Calculated properties

Compound & Space group & Method & Voigt–Reuss–Hill shear modulus [GPa] & E$_{VRH}$ [GPa] & Elastic stiffness coefficient c$_{11}$ [GPa] & Elastic stiffness coefficient c$_{12}$ [GPa] & Elastic stiffness coefficient c$_{13}$ [GPa] & Elastic stiffness coefficient c$_{33}$ [GPa] \\
\hline
MgWN2 & P63/mmc & PET-OMat-S (machine-learned potential) & 192.1 & 461.8 & 592.5 & 178.1 & 77.90 & 497.5 \\